crystal, space group, system, method, remark, result
MoSTe, P3m1, "neutral Mo(Te) (site 1 of 3), periodic cell with 36 atoms", r²SCAN, doubtful, net spin moment of the cell 2 μB; largest spin moment on one atom 1.108 μB
Nb2WS4Se2, Cm, "two-dimensional (2D) nanosheet, number of layers: 1", BEEF-vdW, -, cleavage energy 0.26 J/m²
MgSn3Zn2O6, Pmm2, -, HSE06+D3, doubtful: a label or description may not fit the structure that was computed, lattice constant a 3.419 Å; lattice constant b 11.08 Å; lattice constant c 4.711 Å
NdScGe, I4/mmm, -, WC, -, density of states within about 0.2 eV of the Fermi level 5.254 states/eV per atom; spin polarisation near the Fermi level 92.25 %; largest spin moment on one atom 3.437 μB
MnFeAl, P4/nmm, -, LDA, -, density of states within about 0.4 eV of the Fermi level 1.114 states/eV per atom; spin polarisation near the Fermi level 30.26 %; largest spin moment on one atom 1.519 μB
PtNi3Cu2Al4, P3m1, -, EAM (force field), -, shear modulus (Hill average) 18.95 GPa; Young's modulus (Hill average) 53.17 GPa; elastic constant C11 125.4 GPa; elastic constant C12 102.2 GPa; elastic constant C13 62.96 GPa; elastic constant C33 121.1 GPa
Sc2CoSnO6, R3, "neutral V(O) (site 2 of 2), periodic cell with 40 atoms", PBEsol, -, net spin moment of the cell 12 μB; largest spin moment on one atom 2.522 μB
La3Pt4Ge2, C2/m, -, PBEsol, without LO-TO splitting, highest zone-center phonon frequency 238 cm⁻¹
Nb4CrN5(100) slab, I4/m, 13.7 Å thick, HSE06, -, density of states within about 0.2 eV of the Fermi level 0.253 states/eV per atom; spin polarisation near the Fermi level -5.30 %; largest spin moment on one atom 2.638 μB
Mg8Ga2SnPb, I4/mmm, -, PET-OMat-S (machine-learned potential), -, transverse speed of sound in a polycrystal 2.357 km/s; elastic Debye temperature 267.9 K
MgRhZn, -, "film, in (001) orientation,, roughly 14 angstroms thick, using the ordered phase's crystallographic axes, outermost magnesium atoms replaced by indium", HSE06, -, density of states within about 0.2 eV of the Fermi level 0.314 states/eV per atom
HfZrC, P3m1, "neutral C vacancy, 27-atom cell, from the pure elements", HSE06, doubtful: it includes the strain energy of another functional's geometry, formation energy 2.82 eV
MgCd2Hg2Se5(100) slab, I-4m2, 8.6 Å thick, rSCAN, -, ionization potential 5.84 eV
germanium(II) sulfide (GeS), -, "neutral V(S) in a sheet, Ge-rich environment, 32 atoms per supercell", optPBE-vdW, doubtful: it includes the strain energy of another functional's geometry, formation energy 1.68 eV
BaPd2Al5, Immm, -, SOGGA11, -, density of states within about 0.4 eV of the Fermi level 0.339 states/eV per atom
LaCuZnGa2(100) slab, I-4m2, 8.5 Å thick, BEEF-vdW, -, calculated band gap 0.00 eV
Cu2CdSiS2Te2, Fmm2, -, r²SCAN, -, mean electron effective mass 0.19 electron masses
PdSn, P63/mmc, "(11-20) surface, 4.1 Å film", r2SCAN+SOC, doubtful, density of states within about 0.2 eV of the Fermi level 0.605 states/eV per atom
Pd3Cu, P63/mmc, -, PBEsol+SOC, -, volume 13.9 Å³ per atom
Ca3AgGa3Sn2(10-10) slab, P-62m, 18.8 Å thick, MS-B86bl, doubtful, density of states within about 0.2 eV of the Fermi level 0.396 states/eV per atom
Zr2ZnIn(100) slab, I4/mmm, 4.3 Å thick, PBEsol, -, calculated band gap 0.00 eV
LaFe2PN, Cmcm, "(100) surface, 7.5 Å film", AM05, -, work function 3.20 eV
CsRbTeSe, P3m1, "neutral Se(Te), 36-atom supercell, referenced to the pure elements", PBEsol, -, formation energy -0.16 eV
delta-Pd2Al3, P-3m1, "W(Al) (6-fold site), 5.56% W-doped", WC, -, density of states within about 0.4 eV of the Fermi level 0.383 states/eV per atom
Hf2CoAu, P21/m, -, PBEsol, -, density of states within about 0.2 eV of the Fermi level 0.574 states/eV per atom; shear modulus (Hill average) 44.93 GPa; Young's modulus (Hill average) 123.1 GPa; Poisson's ratio (Hill average) 0.370; longitudinal speed of sound in a polycrystal 3.862 km/s; transverse speed of sound in a polycrystal 1.755 km/s
Ti2PBi, P63/mmc, -, r²SCAN, -, density of states within about 0.4 eV of the Fermi level 0.508 states/eV per atom
Sc3Pt2Ga3(10-10) slab, P-62m, 12.2 Å thick, MACE-MPA-0 (machine-learned potential), -, surface energy 1.42 J/m²
BaSr2Lu4O9, R32, -, SevenNet-l3i5 (machine-learned potential), -, formation energy -3.29 eV per atom
Sr4SnO6, R-3c, "Bi(Sn), substituted fraction x = 1/4", HSE06, -, lattice constant a 9.963 Å; lattice constant c 12.06 Å; mean distance from the doped site to its 6 nearest neighbours 2.236 Å; change in volume per atom 1.758 %
Ti4GaAlN2, P-6m2, "(11-20) surface, 7.4 Å film", HSE06, -, calculated band gap 0.00 eV
Ba2Ta2O7, C2/m, "neutral V(Ta), periodic cell with 33 atoms", HSE06, -, calculated widest gap near the Fermi level 3.373 eV; calculated gap between filled and empty levels 3.373 eV; net spin moment of the cell 1 μB; largest spin moment on one atom 0.353 μB
Ti2NbPd, P4/mmm, "neutral Nb vacancy, 32-atom cell, from the pure elements", PBEsol, -, formation energy 2.64 eV